Simulation summary

rev-vdW-DF2 predicts that SiH3* on the Ni-terminated δ-Ni2Si(100) surface (axes b < a < c) has a shortest Si–Ni bond length between adsorbate and surface of 2.25 Å, a shortest H–Ni bond length between adsorbate and surface of 1.64 Å and a longest silicon-hydrogen bond length in the adsorbate of 1.66 Å. r²SCAN+rVV10 gives SiH2(NMe2)2 adsorbed on bare NiSi(010), in the setting Pnma, whose b is the shortest axis (undissociated, 0.89 molecules/nm²) (remark: the thin slab distorts; the surface is metastable, as it has a lower form) a shortest bond from adsorbate Si to surface Ni of 2.22 Å, a shortest bond from adsorbate N to surface Si of 1.94 Å, a shortest bond from adsorbate H to surface Ni of 1.60 Å, a largest Δd(Si-N) on adsorption of 0.188 Å, a largest Δd(Si-H) on adsorption of 0.184 Å and a largest Δd(C-N) on adsorption of 0.036 Å.